First-principles data

Crystal  Functional  Remark  Longest I-Si bond length in the adsorbate [Å]  Si–C bond distance in the adsorbate [Å]  r_max(C–C), adsorbate-internal bonds [Å]
cyclo[CH(SiI2)CHCHCHCH](ads) on TaSi2(10-12), Si-terminated  rev-vdW-DF2  some starts fell apart, so it may be short-lived  2.68  1.93  1.55